r2SCAN+rVV10 gives monoclinic AuBiSb₂ (C2/m) an interband ε2 (0.5 eV) of 85, an interband ε2 (0.75 eV) of 80, an interband ε2 (1 eV) of 65, an interband ε2 (1.25 eV) of 61, an interband ε2 (1.5 eV) of 56 and an interband ε2 (2 eV) of 22.